Calculated properties

Within r2SCAN on HSE06 geometries, the point defect Fe(B) in cubic BN (charge 0, spin 5/2, about Td symmetry, nucleus: B with 4 N at 1.53 to 1.58 Å, 2.61 Å from the atom with the most spin, mean of 12 alike) is found to have a boron-11 quadrupole coupling constant (QCC) of 0.26 MHz and a spin density integrated over the atom's Voronoi cell of 0.013 electrons.